{"formula": "an isolated pair of neutral C and Mg atoms", "case": "lowest electronic state found, spin-unrestricted", "xc": "scalar-relativistic r2SCAN", "⟨S²⟩ value at R = 1.3 Å": 2.01, "⟨S²⟩ value at R = 1.4 Å": 2.67, "⟨S²⟩ value at R = 1.5 Å": 2.69, "⟨S²⟩ value at R = 1.6 Å": 2.70, "⟨S²⟩ value at R = 1.8 Å": 2.69, "⟨S²⟩ value at R = 2 Å": 2.66}
{"formula": "the gas-phase dissociation GaMe(OMe) → GaMe + OCH3", "xc": "CCSD(T)//ωB97X-D3(BJ)", "remark": "not checked against measurements", "bond dissociation energy at 0 K [eV]": 2.34}
{"formula": "single gas-phase pair of neutral N and Rb atoms", "case": "lowest electronic state found, classical scattering by the repulsive part of the potential, by centre-of-mass energy", "xc": "scalar-relativistic CCSD(T)", "remark": "not checked against measurements", "MTCS at 100 eV [Å²]": 2.58, "MTCS at 300 eV [Å²]": 1.52, "MTCS at 1000 eV [Å²]": 0.703, "MTCS at 3000 eV [Å²]": 0.307}
{"formula": "H interstitial in 1:3:2 (In:Ga:Zn) amorphous In-Ga-Zn oxide", "case": "168-atom sample no. 8", "xc": "DD-PBE0", "remark": "a learned potential made the glass; the activation energy is too high, to judge by measurements", "percolation barrier for migration, referenced to the deepest site, charge +1 [eV]": 1.30}
{"formula": "atomic O adsorbed on Ir(111) precovered with 1.9 (MeCp) per nm²", "case": "1.61 nm² cell", "xc": "rev-vdW-DF2", "shortest O–Ir bond length between adsorbate and surface [Å]": 2.07}
{"formula": "reaction AlH(N(CH3)3)* → AlH* + N(CH3)3* on Al-terminated γ-TiAl(110)", "xc": "harmonic transition-state theory on RPBE//rev-vdW-DF2", "200 °C forward rate constant, log10(k/s⁻¹)": 10.8, "300 °C forward rate constant, log10(k/s⁻¹)": 11.3, "400 °C forward rate constant, log10(k/s⁻¹)": 11.6, "log10 kb (s⁻¹ per site, unit coverages) at 300 °C": 8.7}
{"formula": "silanol-terminated SiO2 (α-cristobalite, (101) face) with 4.9 single ≡Si–OH sites per nm²", "case": "F atom (in a molecule with no bond to the surface; bonded to C; one of 6 alike) of intact adsorbed hexafluoroacetylacetone (enol), coverage 0.61 per nm²", "xc": "PBEsol ΔSCF on r2SCAN+rVV10 geometries", "remark": "not checked against measurements", "ΔEB(F 1s) vs. Hhfac(g) (F bound to C, 1.35 Å from its heavy neighbor) [eV]": 0.04}
{"formula": "amorphous TiO2 surface bearing 4.1 OH groups per nm²", "case": "reaction O-[C3H9Si]* + Ti(NMe2)4 → O-Ti(NMe2)3* + [C3H9Si]NMe2 (Ti(NMe2)4 = tetrakis(dimethylamido)titanium) at a full inhibitor layer of (dimethylamino)trimethylsilane (bound by SiMe3(NMe2) + H* → SiC3H9* + C2H7N; 3.4 per nm²), 1.46 nm² cell", "xc": "r2SCAN+rVV10", "remark": "an unconfirmed saddle; one patch of a glass that a learned potential made", "r‡(Si–N) for the reacting atoms [Å]": 2.09, "r‡(Ti–O) for the reacting atoms [Å]": 3.04, "r‡(Si–O) for the reacting atoms [Å]": 1.77, "r‡(Ti–N) for the reacting atoms [Å]": 2.09}
{"formula": "SiF4 on tetragonal MoSi2(112) with Si termination", "xc": "optB88-vdW//rev-vdW-DF2", "remark": "the same calculation in rev-vdW-DF2 missed its lab check", "adsorption energy E_ads (negative = bound) [eV]": -0.29, "E_form (ref. HF(g), SiH4(g), H2(g)) [eV]": -5.65}
{"formula": "surface reaction chain-C6(ads) → CCCC(ads) + C2(ads) on the (110) surface of CoAl terminated by Al and Co", "case": "chain-C6: a chain of bare carbon atoms", "xc": "rev-vdW-DF2", "remark": "this method missed its lab check; the barrier may be too low, as DFT didn't follow the whole path", "Ea from the adsorbed reactant [eV]": 1.34}
{"formula": "W(110) (clean surface)", "case": "reaction Ru(tmm)(CO)3 → C7H5O3Ru* + H* (by C-H scission; Ru(tmm)(CO)3 = tricarbonyl(trimethylenemethane)ruthenium) at a full inhibitor layer of aniline (bound by aniline → C6H6N* + ½ H2; 2.0 per nm²), 1.48 nm² cell", "xc": "optB88-vdW//r2SCAN+rVV10", "remark": "not checked against measurements", "ETS relative to the separated reactants [eV]": -0.86, "activation barrier relative to the adsorbed state [eV]": 3.46, "shift of the transition-state energy by the inhibitor, inhibited less uninhibited surface, each at its best site [eV]": 3.73}
{"formula": "Re on Mo(100) in pseudomorphic registry", "xc": "r2SCAN+rVV10", "εxx = εyy relative to bcc (100) at equal atomic volume (positive = tension) [%]": 2.1}
{"formula": "Ge vacancy near the pseudomorphic Si0.75Ge0.25/Si(001) interface", "case": "2.1 Å into the Si0.75Ge0.25 from interface 1, at a site bonded to 4 Si", "xc": "TASK", "remark": "one site in one model; one charge is only metastable; a nearby site is lower; a lower state of another sort isn't counted; the same calculation in HSE06 missed its lab check", "E(+2/+1) − EV, with EV of Si0.75Ge0.25 [eV]": -0.33, "E(+1/0) − EV, with EV of Si0.75Ge0.25 [eV]": -0.29}
{"formula": "pristine (100) surface of TiN", "case": "reaction Mo(PhEt)2 → C16H19Mo* + H* (by C-H scission, on the surface's metal atoms; Mo(PhEt)2 = bis(ethylbenzene)molybdenum) at a full inhibitor layer of bis(dimethylamino)dimethylsilane (bound by SiMe2(NMe2)2 → SiC4H12N* + C2H6N*; 1.1 per nm²), less one molecule per cell,, 1.78 nm² cell", "xc": "rev-vdW-DF2//r2SCAN+rVV10", "remark": "not checked against measurements; a structure isn't fully relaxed", "reaction energy from the separated reactants to the adsorbed products [eV]": -2.07}
{"formula": "hydroxylated monoclinic ZrO2(001) surface (7.5 bridging OH/nm²)", "case": "surface O atom (bonded to 3 Zr; 1.8 Å below the surface's top heavy atom; one of 4 alike)", "xc": "r2SCAN ΔSCF on r2SCAN+rVV10 geometries", "remark": "its lab check passed, but had no case like this", "EB(O 1s) (E_vac = 0, calibrated to one experimental line) [eV]": 534.93, "XPS chemical shift of O 1s from the substrate component [eV]": -0.09, "O 1s BE shift from the substrate line (initial-state part only) [eV]": -0.23, "final-state component of the O 1s CLS (referenced to the substrate line) [eV]": 0.14}
{"formula": "silicon", "case": "substitutional Ir impurity, charge 0, spin 1/2, about C3v symmetry, nucleus: Si with 4 Si at 2.35 to 2.36 Å, 6.01 Å from the atom with the most spin, mean of 3 alike", "xc": "HSE", "∫(ρ↑ − ρ↓) dV over the atom's Voronoi cell [electrons]": 0.018, "spin-up minus spin-down s occupation in the atom's PAW sphere [electrons]": 0.002, "local p-channel spin population (PAW-sphere projection) [electrons]": 0.006}